Calculated properties

Task: estimate the r2SCAN result for zinc-blende CoN (-3% axial strain in the [110] direction).
Answer: density 6.516 g/cm³, mean distance to the nearest neighbour 1.812 Å, shortest distance from N to its first shell of neighbours 1.812 Å, longest distance from N to its first shell of neighbours 1.832 Å and mean transverse strain 1.198 %